Relaxed structures from a DFT study of interstitial H near the interface of GeO2 on Ge(111)

They can include metastable forms and reference structures, such as a clean host or a free molecule. Learned potentials proposed many of the starting structures, and made any amorphous part.

A periodic cell (Ge119H4O64), relaxed in r2SCAN:
187
Lattice="12.0419 0 0 -2.007 10.4286 0 0.332 0.7601 27.855" pbc="T T T"
Ge 4.173 0.199 0.842
Ge 11.856 0.294 0.946
Ge 2.064 3.612 0.944
Ge 6.164 3.676 0.871
Ge 4.085 7.215 0.894
Ge -0.035 7.14 0.979
Ge 10.08 3.76 1.089
Ge 8.103 0.233 1.175
Ge 8.151 7.264 1.19
Ge -0.018 9.547 1.468
Ge 2.07 6.005 1.611
Ge 6.076 6.025 1.645
Ge 4.123 2.515 1.661
Ge 0.033 2.561 1.814
Ge 4.064 9.458 1.83
Ge 8.094 2.57 1.863
Ge 10.08 6.021 1.976
Ge 8.047 9.512 2.043
Ge 0.059 9.492 4.05
Ge 2.075 5.979 4.111
Ge 6.097 5.986 4.146
Ge 4.114 2.502 4.15
Ge 0.077 2.517 4.258
Ge 8.098 2.549 4.302
Ge 4.095 9.466 4.268
Ge 10.109 5.981 4.386
Ge 8.103 9.477 4.435
Ge 2.095 1.342 5.001
Ge 4.079 4.825 4.972
Ge 2.045 8.297 4.969
Ge 6.092 1.359 5.068
Ge 10.103 1.392 5.12
Ge 0.107 4.823 5.075
Ge 8.055 4.857 5.121
Ge 6.069 8.264 5.099
Ge 10.149 8.324 5.102
Ge 4.096 4.797 7.448
Ge 2.107 1.315 7.484
Ge 6.118 1.345 7.52
Ge 0.113 4.782 7.523
Ge 2.084 8.268 7.459
Ge 10.114 1.358 7.553
Ge 8.076 4.832 7.574
Ge 6.093 8.259 7.552
Ge 10.142 8.283 7.564
Ge 2.12 3.627 8.339
Ge 10.102 3.678 8.342
Ge 0.105 7.088 8.327
Ge 4.072 7.085 8.331
Ge 2.109 10.586 8.286
Ge 6.107 10.586 8.342
Ge 10.11 10.612 8.332
Ge 6.064 3.655 8.366
Ge 8.104 7.139 8.415
Ge 2.149 10.562 10.731
Ge 2.15 3.6 10.82
Ge 6.069 3.631 10.83
Ge 10.092 3.649 10.793
Ge 0.126 7.052 10.771
Ge 4.128 7.058 10.808
Ge 6.139 10.562 10.8
Ge 10.109 10.571 10.781
Ge 8.094 7.127 10.902
Ge 0.118 9.399 11.424
Ge 0.076 2.492 11.523
Ge 8.072 2.456 11.578
Ge 10.14 5.958 11.635
Ge 4.129 9.377 11.577
Ge 4.118 2.389 11.709
Ge 2.115 5.911 11.685
Ge 6.09 5.916 11.767
Ge 8.122 9.444 11.759
Ge 0.149 9.339 13.804
Ge 0.092 2.405 13.973
Ge 8.107 2.444 14.006
Ge 4.203 9.33 14.018
Ge 10.107 5.943 14.129
Ge 4.147 2.292 14.21
Ge 2.19 5.929 14.223
Ge 6.129 5.856 14.286
Ge 8.177 9.46 14.277
Ge 0.117 4.744 14.534
Ge 2.026 1.142 14.719
Ge 2.117 8.33 14.796
Ge 10.271 8.294 14.847
Ge 6.228 1.138 14.938
Ge 10.089 1.426 14.915
Ge 8.165 4.687 14.904
Ge 4.093 4.579 15.033
Ge 6.169 8.219 14.985
O 1.505 0.917 16.394
H 8.442 4.644 16.393
O 9.873 2.108 16.514
O 1.871 8.776 16.511
O 6.52 0.529 16.606
O -1.253 8.469 16.551
O 3.999 4.118 16.745
O 6.199 8.336 16.781
O 3.816 6.927 17.31
Ge -1.247 10.047 17.334
O 6.747 3.013 17.542
O 6.338 5.624 17.454
O 9.102 10.399 17.48
O 1.357 4.566 17.614
Ge 5.492 7.11 17.808
Ge 2.54 7.986 17.92
Ge 7.077 1.371 18.047
Ge 2.912 3.845 18.077
Ge 10.335 1.433 18.154
O 3.092 2.15 18.401
O 10.872 5.936 18.394
O 8.665 1.021 18.629
Ge 6.844 4.388 18.591
O 11.3 2.782 18.742
Ge 0.512 5.608 18.765
O 1.272 7.175 18.752
O -0.308 10.041 18.791
O 8.537 4.516 18.967
O 3.404 9.019 19
O 6.096 1.198 19.477
O 3.405 4.79 19.478
Ge 9.532 5.825 19.524
O 5.682 7.251 19.526
O 8.571 7.305 19.497
Ge 2.362 1.043 19.59
O 10.8 0.779 20.048
O 6.059 4.221 20.147
Ge 3.26 10.291 20.192
O 0.656 4.906 20.359
Ge 7.135 7.65 20.432
O 1.636 10.756 20.546
O 1.308 1.926 20.595
Ge 11.607 2.507 20.579
O 6.812 9.305 20.749
Ge 4.472 4.492 20.822
O 10.038 5.526 21.162
Ge 7.775 10.623 21.324
O 0.123 7.254 21.597
Ge -0.331 5.545 21.686
O 4.022 9.837 21.689
O 4.007 3.16 21.873
O 4.43 5.887 21.869
O 7.142 6.72 21.918
O 8.696 1.344 22.05
O 8.99 10.024 22.455
O 0.207 9.846 22.711
Ge 5.71 6.489 22.893
Ge 0.676 8.188 22.93
H 8.912 1.503 22.978
H -0.092 4.883 23.014
O 2.388 8.005 23.181
Ge 3.797 9.031 23.208
Ge 3.44 3.045 23.517
O 1.984 2.082 23.627
O 5.152 7.989 23.592
O 6.117 5.301 24.138
Ge -0.1 10.84 24.108
O 2.972 4.595 24.197
Ge 8.961 9.894 24.168
O -0.18 7.595 24.345
O 8.636 8.218 24.494
O 3.83 10.172 24.537
O 4.676 2.356 24.565
O 10.457 10.427 24.874
O 7.783 10.976 24.87
O 1.099 10.49 25.345
Ge 4.703 0.783 25.354
O 9.864 3.15 25.729
O -0.2 5.159 25.803
O 9.167 5.834 25.834
Ge 0.374 6.814 25.784
Ge 2.913 5.128 25.852
Ge 6.086 5.487 25.879
O 2.11 6.679 25.907
Ge 8.427 7.397 25.999
Ge 10.009 1.507 26.316
O 6.73 7.063 26.283
Ge 10.296 4.661 26.512
O 4.466 5.551 26.514
O 6.821 4.292 26.943
O 5.153 0.97 27.019
O 2.261 4.009 27.029
O -0.201 7.762 27.117
O 11.55 1.368 27.152
H 4.405 8.158 27.237
O 8.628 1.002 27.258
O 8.883 8.416 27.33

A periodic cell (Ge238H9O128, charge +1), relaxed in HSE06:
375
Lattice="10.0349 10.4286 0 -14.0489 10.4286 0 0.332 0.7601 27.855" pbc="T T T"
Ge -9.854 10.631 0.807
Ge 2.185 10.628 0.816
Ge -7.87 14.1 0.823
Ge 4.174 14.103 0.822
Ge -7.941 7.21 0.875
Ge 4.099 7.21 0.877
Ge -0.129 0.287 0.998
Ge 2.086 3.613 0.968
Ge -0.021 7.145 0.988
Ge -2.133 10.716 1
Ge 0.084 14.045 0.955
Ge -2.02 17.571 0.986
Ge -1.949 3.74 1.141
Ge -3.953 14.171 1.131
Ge -3.875 7.261 1.22
Ge -5.914 10.656 1.181
Ge 6.123 10.655 1.189
Ge -5.882 17.685 1.208
Ge -12.015 9.549 1.488
Ge 0.025 9.549 1.497
Ge -5.945 6.021 1.627
Ge 2.09 6.015 1.608
Ge -9.893 12.947 1.649
Ge 2.15 12.948 1.645
Ge -7.953 16.448 1.625
Ge 0.088 16.443 1.61
Ge 0.066 2.565 1.845
Ge -7.953 9.463 1.798
Ge 4.087 9.46 1.807
Ge -1.936 12.998 1.837
Ge -5.95 12.997 1.862
Ge 6.088 12.995 1.87
Ge -1.935 6.023 1.993
Ge -3.939 16.453 1.987
Ge -3.956 9.521 2.059
Ge 8.085 9.515 2.054
Ge -5.94 6.012 4.125
Ge 2.081 6.02 4.103
Ge -11.967 9.527 4.057
Ge 0.074 9.529 4.062
Ge -9.922 12.964 4.136
Ge 2.121 12.964 4.134
Ge -7.946 16.442 4.124
Ge 0.077 16.448 4.104
Ge -7.946 9.502 4.24
Ge 4.099 9.5 4.248
Ge 0.089 2.554 4.277
Ge -5.951 13.011 4.296
Ge -1.915 12.986 4.271
Ge 6.09 13.009 4.302
Ge -1.921 6.017 4.399
Ge -3.933 9.511 4.445
Ge 8.112 9.507 4.442
Ge -3.927 16.447 4.395
Ge 4.091 4.867 4.946
Ge 2.085 15.293 4.949
Ge -9.981 8.341 4.966
Ge 2.061 8.341 4.967
Ge -11.932 11.813 4.995
Ge 0.111 11.816 4.998
Ge -3.977 4.894 5.106
Ge 0.128 4.871 5.071
Ge -5.966 8.302 5.064
Ge 6.08 8.301 5.07
Ge -1.876 8.368 5.098
Ge -7.948 11.823 5.05
Ge 4.093 11.823 5.054
Ge -3.933 11.864 5.103
Ge 8.107 11.859 5.108
Ge -5.983 15.324 5.104
Ge -1.877 15.301 5.071
Ge -3.881 18.796 5.101
Ge 4.088 4.868 7.414
Ge 2.081 15.291 7.418
Ge 0.121 4.862 7.512
Ge -9.968 8.339 7.454
Ge -5.967 8.32 7.51
Ge 2.076 8.342 7.452
Ge 6.085 8.32 7.519
Ge -11.938 11.817 7.472
Ge -7.94 11.836 7.497
Ge 0.104 11.821 7.477
Ge 4.103 11.836 7.501
Ge -3.934 11.86 7.53
Ge 8.107 11.855 7.536
Ge -1.883 15.293 7.512
Ge -3.972 4.894 7.552
Ge -1.904 8.359 7.554
Ge -5.978 15.324 7.551
Ge -3.908 18.785 7.562
Ge 0.086 0.266 8.317
Ge 2.13 3.707 8.319
Ge -1.927 3.757 8.298
Ge -7.974 7.154 8.298
Ge 0.102 7.172 8.318
Ge 4.072 7.162 8.295
Ge -9.933 10.665 8.281
Ge -5.932 10.655 8.285
Ge -1.924 10.695 8.311
Ge 2.111 10.665 8.284
Ge 6.108 10.655 8.297
Ge 0.123 14.137 8.331
Ge -7.995 14.154 8.324
Ge -3.932 14.189 8.295
Ge 4.05 14.152 8.332
Ge -1.904 17.599 8.332
Ge -3.95 7.213 8.36
Ge -5.951 17.638 8.377
Ge -1.938 3.769 10.734
Ge -9.907 10.67 10.73
Ge -5.92 10.659 10.731
Ge 2.138 10.672 10.734
Ge 6.124 10.659 10.747
Ge -3.941 14.199 10.728
Ge 2.147 3.719 10.793
Ge -7.963 7.141 10.764
Ge -3.982 7.214 10.832
Ge 0.097 7.167 10.756
Ge 4.093 7.155 10.761
Ge -1.931 10.709 10.757
Ge 10.118 10.707 10.766
Ge -8.013 14.149 10.784
Ge 4.032 14.149 10.793
Ge 0.135 14.151 10.809
Ge -1.907 17.586 10.775
Ge -5.971 17.633 10.857
Ge -11.93 9.514 11.426
Ge 0.106 9.518 11.411
Ge -5.962 13.008 11.436
Ge 0.087 2.634 11.521
Ge -7.912 9.464 11.511
Ge 4.13 9.472 11.539
Ge 6.081 13.005 11.461
Ge -1.925 13.056 11.522
Ge -1.944 6.079 11.581
Ge -3.921 9.545 11.642
Ge 8.128 9.544 11.649
Ge -3.937 16.492 11.623
Ge -5.986 6.013 11.7
Ge 2.1 6.038 11.652
Ge -9.954 12.932 11.72
Ge 2.092 12.932 11.724
Ge -7.992 16.437 11.701
Ge 0.087 16.463 11.699
Ge -11.934 9.483 13.818
Ge 0.106 9.496 13.799
Ge -5.965 13.038 13.837
Ge -7.871 9.438 13.943
Ge 6.083 13.043 13.87
Ge 0.093 2.669 13.958
Ge -2.017 6.095 14.027
Ge 4.19 9.452 13.983
Ge -1.923 13.091 13.952
Ge 2.079 6.093 14.142
Ge -3.919 9.567 14.129
Ge 8.153 9.561 14.136
Ge -3.978 16.466 14.081
Ge -6.022 5.953 14.211
Ge -8.021 16.373 14.213
Ge 0.036 16.502 14.2
Ge -9.969 12.846 14.255
Ge 2.082 12.86 14.253
Ge -7.799 11.719 14.737
Ge -0.073 11.723 14.737
Ge -3.961 11.975 14.666
Ge 8.099 11.98 14.675
Ge -3.946 4.845 14.819
Ge -0.002 5.005 14.814
Ge -1.842 8.428 14.755
Ge -9.935 8.49 14.796
Ge 2.101 8.492 14.764
Ge -12.124 11.709 14.761
Ge 4.249 11.732 14.787
Ge -5.951 15.253 14.822
Ge -3.832 18.812 14.763
Ge -5.885 8.311 14.895
Ge 6.187 8.304 14.894
Ge -1.995 15.35 14.946
Ge 3.945 4.734 15.037
Ge 1.947 15.172 15.044
H -3.754 4.712 16.326
O -7.171 11.19 16.327
O -4.103 12.562 16.346
H -5.8 15.088 16.33
O -1.977 2.159 16.369
O 4.89 11.197 16.383
O -12.79 11.448 16.416
O -0.725 11.466 16.387
O -1.388 8.565 16.499
O 1.93 8.932 16.508
O -9.973 9.03 16.518
O -3.363 18.963 16.5
O -5.638 8.317 16.675
O 6.502 8.272 16.668
O 3.616 4.345 16.774
O 1.743 14.772 16.772
Ge 0.122 5.521 17.246
O 4.023 7.279 17.228
O -8.071 7.18 17.328
Ge -1.28 10.1 17.329
Ge -3.283 20.479 17.336
Ge -1.803 15.707 17.387
O -0.76 17.09 17.557
O -5.747 5.659 17.714
O -7.845 16.016 17.677
O 1.474 6.468 17.771
Ge 5.663 7.245 17.795
Ge -6.416 7.269 17.829
Ge -9.611 7.874 17.782
Ge 2.478 7.875 17.778
O 9.107 10.338 17.846
O 1.027 3.998 17.916
O -2.913 10.431 17.87
Ge 8.239 11.838 17.909
Ge -3.862 11.894 17.92
Ge -7.047 11.694 17.972
Ge 5.047 11.748 18.013
O -7.759 13.285 18.002
O 4.392 13.356 17.994
O -0.825 14.438 18.129
H 0.385 3.257 18.195
Ge 2.827 3.865 18.209
Ge 0.903 14.295 18.205
O -1.184 5.888 18.319
O -3.248 16.179 18.252
O -11.063 12.606 18.543
O 1.209 12.603 18.496
O -0.13 9.993 18.634
O -5.437 11.626 18.611
O 6.679 11.695 18.641
O -12.224 9.969 18.693
O -0.725 2.51 18.815
O -3.005 13.107 18.822
Ge -7.302 14.769 18.769
Ge 4.824 14.83 18.791
O -3.479 4.47 18.942
O -7.964 10.547 18.872
O 4.169 10.639 18.985
O -5.584 14.822 18.957
O -3.47 7.299 19.32
O -5.493 17.629 19.289
Ge -2.518 5.844 19.426
O 5.806 7.753 19.446
O -9.585 8.409 19.431
O 2.536 8.446 19.404
Ge -4.541 16.157 19.392
O -6.237 7.821 19.466
Ge 0.461 11.393 19.514
O 1.511 15.266 19.534
O 3.321 4.83 19.568
Ge -11.632 11.333 19.611
Ge -8.918 9.863 20.128
Ge 3.131 9.91 20.147
Ge -4.719 8.002 20.326
Ge -6.722 18.325 20.312
O 7.595 9.605 20.422
O -4.44 9.704 20.405
Ge -2.267 12.975 20.397
O -8.029 14.772 20.352
O 4.159 14.803 20.399
Ge -0.27 2.426 20.537
O -0.872 11.949 20.463
O -10.26 10.892 20.561
O 1.755 10.883 20.556
O -12.922 11.844 20.656
Ge -9.652 15.017 20.931
Ge 2.507 15.022 20.933
O 0.236 4.007 21.007
O -1.724 14.502 21.003
O -4.082 16.016 21.049
O -2.04 5.658 21.072
O 8.333 12.279 21.3
O -3.567 12.347 21.373
O -7.986 9.606 21.556
O 4.031 9.599 21.584
O 0.518 6.691 21.72
O -1.571 17.19 21.69
O -4.827 7.137 21.843
Ge 7.812 10.673 21.766
Ge -4.167 10.764 21.754
O -6.857 17.469 21.83
Ge -0.553 5.304 21.911
O 4.483 6.008 21.919
O -10.193 13.668 21.887
O 1.977 13.666 21.888
Ge -2.576 15.748 21.892
O 2.539 16.443 21.926
O 0.244 9.493 22.58
O -2.86 9.966 22.591
O 9.181 10.005 22.612
O -5.645 10.917 22.647
O -1.779 19.969 22.601
O 6.353 10.83 22.678
Ge -6.161 6.645 22.86
Ge 5.844 6.597 22.85
Ge 0.839 7.888 22.935
Ge -1.197 18.349 22.919
Ge -8.147 9.036 23.198
Ge 3.905 9.021 23.221
H -0.84 4.899 23.334
O -9.537 7.989 23.262
O 2.523 7.965 23.317
H -2.851 15.377 23.326
O 0.084 12.232 23.373
O -12.027 12.256 23.462
Ge -10.714 13.399 23.523
Ge 1.384 13.384 23.494
O 5.269 8.027 23.649
H -5.464 11.149 23.567
H 6.55 11.066 23.596
O -6.789 8.052 23.663
Ge 0.046 10.586 23.934
O -5.673 5.424 24.043
Ge -12.021 10.595 23.982
O -7.74 15.802 24.037
O 2.737 4.453 24.218
O 0.756 14.852 24.199
O -0.103 7.434 24.335
Ge -2.883 9.778 24.301
O -2.109 17.894 24.338
Ge -4.906 20.205 24.323
O -8.088 10.324 24.375
O 3.981 10.296 24.412
O -5.32 18.546 24.544
O -3.285 8.12 24.558
O -9.437 12.806 24.563
O 2.633 12.79 24.571
O -1.344 10.268 24.904
O -3.371 20.67 24.946
O -4.065 10.867 24.974
O 7.957 10.87 24.982
O 1.294 10.305 25.119
O -10.761 10.32 25.154
Ge -9.274 11.211 25.29
Ge 2.777 11.195 25.294
O -2.078 3.097 25.756
Ge 2.895 5.064 25.841
Ge -5.878 5.47 25.79
Ge 0.403 6.769 25.846
O -4.072 13.52 25.755
Ge 0.906 15.483 25.813
Ge -7.907 15.877 25.788
Ge -1.59 17.198 25.831
O -0.163 5.122 25.918
O -2.845 5.76 25.9
O -2.166 15.555 25.901
O -4.854 16.177 25.879
O 0.136 17.041 25.919
O 2.129 6.621 25.966
Ge -5.584 17.736 26.046
Ge -3.566 7.326 26.062
O 4.497 5.503 26.303
O -5.265 7.022 26.311
O 2.504 15.934 26.278
O -7.283 17.431 26.286
Ge -3.926 11.896 26.374
Ge 8.099 11.904 26.381
Ge -1.713 4.602 26.579
Ge -3.712 15.03 26.565
O -7.239 14.684 26.892
O 4.814 14.697 26.893
O 3.123 11.347 26.977
O -8.907 11.369 26.968
O 2.329 3.97 27.067
O -0.159 7.788 27.118
O 0.333 14.407 27.053
O -2.144 18.209 27.114
O -0.396 1.309 27.184
H -7.626 8.117 27.212
H 4.416 8.124 27.215
O -2.388 11.727 27.181
O -5.341 11.436 27.272
O 6.685 11.442 27.278
O -5.132 18.782 27.344
O -3.116 8.37 27.361

A periodic cell (Ge238H9O128, net moment 1 μB), relaxed in HSE06:
375
Lattice="10.0349 10.4286 0 -14.0489 10.4286 0 0.332 0.7601 27.855" pbc="T T T"
Ge -9.863 10.627 0.808
Ge 2.178 10.627 0.83
Ge -7.872 14.101 0.816
Ge 4.166 14.103 0.815
Ge -7.944 7.208 0.872
Ge 4.092 7.207 0.88
Ge 0.08 14.043 0.941
Ge -0.135 0.279 0.99
Ge 2.084 3.609 0.96
Ge -0.022 7.142 1.008
Ge -2.14 10.711 1.009
Ge -2.023 17.566 0.975
Ge -1.955 3.733 1.142
Ge -3.957 14.163 1.116
Ge -3.879 7.254 1.222
Ge -5.924 10.657 1.19
Ge 6.119 10.652 1.181
Ge -5.882 17.682 1.2
Ge -12.021 9.541 1.485
Ge 0.02 9.545 1.512
Ge -5.951 6.016 1.63
Ge 2.087 6.008 1.618
Ge -9.894 12.945 1.643
Ge 2.144 12.948 1.646
Ge -7.955 16.448 1.62
Ge 0.085 16.438 1.605
Ge 0.063 2.558 1.836
Ge -7.961 9.458 1.799
Ge 4.083 9.457 1.81
Ge -1.938 12.995 1.832
Ge -5.954 12.998 1.862
Ge 6.079 12.991 1.865
Ge -1.941 6.015 1.999
Ge 8.078 9.511 2.05
Ge -3.942 16.443 1.973
Ge -3.966 9.514 2.061
Ge -5.944 6.001 4.127
Ge 2.075 6.008 4.112
Ge -11.969 9.512 4.051
Ge 0.07 9.518 4.072
Ge -9.924 12.956 4.131
Ge 2.116 12.956 4.136
Ge -7.948 16.436 4.119
Ge 0.076 16.435 4.1
Ge -7.95 9.489 4.24
Ge 0.086 2.542 4.269
Ge 4.096 9.492 4.251
Ge -5.955 13.003 4.294
Ge -1.917 12.975 4.267
Ge 6.083 12.998 4.298
Ge -1.929 6.004 4.403
Ge -3.938 9.499 4.446
Ge 8.108 9.496 4.438
Ge -3.928 16.429 4.379
Ge 4.092 4.859 4.944
Ge -9.983 8.326 4.965
Ge 2.06 8.331 4.973
Ge -11.934 11.799 4.984
Ge -7.951 11.812 5.045
Ge 0.109 11.806 5.001
Ge 2.083 15.282 4.956
Ge -3.985 4.881 5.11
Ge 0.119 4.855 5.077
Ge -5.971 8.289 5.068
Ge 6.077 8.292 5.073
Ge -1.882 8.355 5.103
Ge 4.087 11.814 5.06
Ge 8.102 11.848 5.102
Ge -3.937 11.853 5.099
Ge -5.986 15.315 5.098
Ge -1.878 15.288 5.067
Ge -3.883 18.775 5.082
Ge 4.087 4.857 7.41
Ge 2.081 15.274 7.427
Ge 0.107 4.838 7.518
Ge -9.967 8.318 7.453
Ge -5.967 8.3 7.515
Ge 2.075 8.326 7.458
Ge 6.08 8.307 7.522
Ge -11.941 11.796 7.457
Ge -7.943 11.818 7.49
Ge -3.939 11.843 7.526
Ge 0.104 11.804 7.48
Ge 4.098 11.823 7.51
Ge 8.104 11.838 7.53
Ge -5.98 15.307 7.543
Ge -1.882 15.271 7.508
Ge -3.908 18.753 7.537
Ge -3.979 4.875 7.556
Ge -1.909 8.339 7.558
Ge -1.945 3.732 8.316
Ge 2.129 3.687 8.297
Ge -7.973 7.136 8.307
Ge 4.07 7.148 8.307
Ge 0.099 7.152 8.317
Ge -9.936 10.645 8.271
Ge -5.937 10.636 8.284
Ge 2.109 10.648 8.297
Ge 6.106 10.643 8.302
Ge -1.927 10.679 8.303
Ge 10.118 10.657 8.281
Ge -7.997 14.136 8.315
Ge 0.123 14.118 8.336
Ge -3.934 14.173 8.289
Ge -1.903 17.575 8.325
Ge -3.953 7.191 8.373
Ge 4.047 14.137 8.354
Ge -5.951 17.62 8.368
Ge -9.911 10.648 10.717
Ge -5.922 10.634 10.73
Ge -1.933 10.689 10.746
Ge -3.943 14.179 10.722
Ge -3.935 21.086 10.72
Ge -1.957 3.731 10.758
Ge 2.135 3.69 10.759
Ge -7.955 7.118 10.777
Ge 0.096 7.136 10.752
Ge 4.081 7.134 10.777
Ge -3.97 7.178 10.848
Ge 2.134 10.649 10.751
Ge 6.122 10.644 10.752
Ge -8.017 14.126 10.771
Ge 0.136 14.127 10.815
Ge 4.029 14.132 10.822
Ge -5.974 17.61 10.844
Ge -1.901 17.556 10.768
Ge -11.933 9.483 11.403
Ge 0.094 9.49 11.405
Ge -5.963 12.985 11.425
Ge 0.085 2.571 11.454
Ge -7.921 9.445 11.512
Ge -1.929 13.035 11.515
Ge 6.055 12.973 11.529
Ge -1.928 6.045 11.604
Ge -3.916 9.519 11.631
Ge 4.137 9.46 11.556
Ge 8.128 9.516 11.638
Ge -3.938 16.473 11.614
Ge -5.982 5.998 11.738
Ge 2.088 5.994 11.652
Ge -9.964 12.914 11.695
Ge 2.088 12.909 11.746
Ge -7.992 16.414 11.687
Ge 0.093 16.437 11.704
Ge -11.926 9.45 13.792
Ge 0.105 9.458 13.791
Ge -5.962 13.009 13.825
Ge 0.109 2.671 13.862
Ge -7.879 9.429 13.948
Ge -1.922 13.067 13.945
Ge -1.934 6.019 14.047
Ge 4.198 9.428 14.004
Ge 6.053 12.992 13.961
Ge 2.007 6.006 14.132
Ge -3.887 9.54 14.113
Ge 8.156 9.539 14.124
Ge -3.98 16.451 14.072
Ge -9.992 12.839 14.219
Ge -8.025 16.337 14.192
Ge 0.055 16.466 14.209
Ge -5.998 5.944 14.263
Ge 2.083 12.829 14.283
Ge 8.14 11.966 14.614
Ge 2.107 8.406 14.684
Ge -12.144 11.687 14.687
Ge -7.828 11.723 14.708
Ge -0.077 11.688 14.728
Ge -3.955 11.946 14.654
Ge -3.905 4.835 14.834
Ge -1.828 8.363 14.758
Ge -9.942 8.453 14.788
Ge -5.951 15.226 14.802
Ge -3.828 18.799 14.751
Ge -5.874 8.333 14.885
Ge 6.197 8.263 14.872
Ge 4.21 11.673 14.929
Ge -1.997 15.334 14.929
Ge 3.93 4.726 15.005
Ge 0.006 4.902 15.014
Ge 1.972 15.147 15.082
O -1.924 2.167 16.297
H -3.683 4.748 16.338
O -7.223 11.236 16.317
O -4.077 12.544 16.333
H -5.795 15.057 16.309
O 1.897 8.867 16.407
O -12.779 11.441 16.352
O -0.75 11.438 16.372
O -1.431 8.541 16.521
O -10.077 8.96 16.516
O -3.366 18.963 16.49
O 4.558 11.129 16.623
O 3.672 4.329 16.744
O 6.481 8.244 16.651
O -5.641 8.479 16.665
O 1.795 14.784 16.827
O 4.001 7.164 17.17
O -8.037 7.281 17.327
Ge -1.3 10.084 17.331
Ge -3.265 20.496 17.304
Ge -1.794 15.667 17.374
Ge 0.148 6.097 17.496
O -7.818 15.981 17.638
O -0.6 16.916 17.613
O -5.662 5.845 17.66
O 4.694 13.6 17.691
Ge 5.641 7.194 17.758
Ge -6.388 7.42 17.826
Ge -9.62 7.855 17.793
Ge 2.599 8.039 17.767
O 9.147 10.387 17.849
O -2.914 10.437 17.916
Ge -3.879 11.89 17.918
Ge 8.295 11.9 17.856
O 1.112 4.322 17.977
Ge -7.083 11.688 17.971
O -0.857 14.316 18.037
H 0.465 3.589 18.139
Ge 5.058 11.943 18.078
O -7.809 13.264 18.105
Ge 2.847 3.933 18.192
Ge 0.873 14.276 18.204
O -3.18 16.21 18.296
O 1.459 6.919 18.399
O 6.722 11.685 18.543
O 1.229 12.591 18.529
O -11.133 12.659 18.494
O -0.122 9.98 18.614
O -5.464 11.627 18.581
O -0.705 2.608 18.747
Ge -5.142 4.56 18.705
O -12.202 9.997 18.659
O -1.034 6.005 18.79
O -7.97 10.488 18.839
O -3.07 13.116 18.847
Ge -7.28 14.772 18.771
O -5.552 14.825 18.88
O 3.26 9.079 18.955
O -3.447 4.66 19.054
O -5.448 17.632 19.307
O 5.822 7.671 19.417
O -9.64 8.414 19.437
Ge -4.521 16.145 19.383
O 3.466 4.851 19.534
O -3.408 7.465 19.491
O -6.23 7.906 19.482
Ge 0.441 11.375 19.514
Ge -11.656 11.384 19.571
O 4.221 11.582 19.553
O 1.382 15.253 19.569
Ge -2.499 5.986 19.672
Ge -8.959 9.875 20.109
Ge 3.276 10.278 20.189
O 4.101 14.817 20.245
Ge -6.721 18.313 20.286
Ge -4.747 8.118 20.393
O 7.531 9.604 20.376
O -0.915 11.925 20.436
Ge -2.28 12.989 20.394
O -7.926 14.851 20.39
Ge -0.289 2.481 20.465
O -4.56 9.834 20.469
O -10.269 10.951 20.514
O 1.101 1.454 20.618
O 1.674 10.804 20.598
Ge -9.572 15.048 20.931
Ge 2.493 15.024 20.88
O 0.19 4.034 21.034
O -1.694 14.518 20.962
O -4.098 15.94 21.046
O 8.317 12.282 21.204
O -2.121 5.696 21.342
O -3.554 12.427 21.443
O -8.033 9.633 21.551
O 4.037 9.648 21.601
Ge 7.788 10.694 21.695
O -1.627 17.213 21.667
O 0.519 6.701 21.765
Ge -4.218 10.868 21.818
O -6.843 17.513 21.837
O 4.502 6.034 21.932
O -4.871 7.205 21.88
O -10.119 13.696 21.886
O 2.052 13.669 21.888
Ge -2.574 15.733 21.872
O 2.534 16.447 21.876
Ge -0.55 5.311 22.002
O 0.198 9.506 22.601
O -2.925 9.993 22.603
O 9.14 10.008 22.56
O 6.354 10.877 22.646
O -1.801 19.991 22.573
O -5.685 11.061 22.719
Ge 5.858 6.641 22.853
Ge -6.208 6.657 22.856
Ge -1.243 18.364 22.897
Ge 0.835 7.917 22.955
O -9.582 7.991 23.238
Ge -8.199 9.046 23.185
Ge 3.91 9.067 23.228
O 2.52 8.022 23.334
O 0.114 12.264 23.347
H -2.812 15.35 23.31
H -0.692 4.869 23.436
O -12.002 12.29 23.411
Ge -10.687 13.428 23.505
Ge 1.418 13.411 23.482
H 6.578 11.12 23.555
O -6.855 8.052 23.665
O 5.271 8.066 23.653
H -5.494 11.214 23.652
Ge -12.036 10.635 23.941
Ge 0.043 10.628 23.931
O -5.725 5.428 24.034
O -7.724 15.841 24.038
O 2.753 4.475 24.21
O 0.783 14.88 24.181
Ge -2.885 9.797 24.31
O -2.139 17.911 24.328
Ge -4.933 20.228 24.271
O -0.096 7.47 24.368
O -8.129 10.326 24.37
O 3.985 10.329 24.433
O -5.314 18.564 24.531
O -3.226 8.125 24.565
O -9.44 12.827 24.579
O 2.64 12.822 24.592
O -1.362 10.356 24.894
O -3.404 20.731 24.884
O -4.091 10.841 25.012
O 7.934 10.878 24.962
O 1.285 10.345 25.123
O -10.799 10.35 25.136
Ge -9.302 11.223 25.288
Ge 2.774 11.222 25.307
O -4.071 13.519 25.743
O -2.063 3.098 25.753
Ge 2.908 5.074 25.836
Ge -5.892 5.487 25.784
Ge 0.906 15.502 25.802
Ge -7.896 15.899 25.787
Ge -1.602 17.207 25.81
O -0.156 5.135 25.941
O -2.849 5.752 25.902
Ge 0.412 6.781 25.863
O -2.171 15.562 25.885
O -4.852 16.192 25.867
O 0.125 17.055 25.893
O 2.138 6.627 25.976
Ge -5.574 17.757 26.034
Ge -3.553 7.326 26.056
O 4.508 5.517 26.304
O -5.259 7.038 26.279
O 2.495 15.965 26.294
O -7.272 17.451 26.292
Ge -3.938 11.902 26.385
Ge 8.097 11.9 26.368
Ge -3.716 15.034 26.549
Ge -1.71 4.602 26.581
O -7.23 14.699 26.886
O 4.8 14.71 26.883
O -8.928 11.355 26.966
O 3.115 11.361 26.991
O 0.328 14.42 27.036
O 2.342 3.973 27.057
O -0.151 7.799 27.136
O -2.146 18.212 27.102
O -0.401 1.29 27.174
H -7.625 8.119 27.21
H 4.403 8.121 27.218
O -2.401 11.734 27.194
O 6.682 11.446 27.27
O -5.36 11.463 27.281
O -5.12 18.792 27.34
O -3.114 8.362 27.366
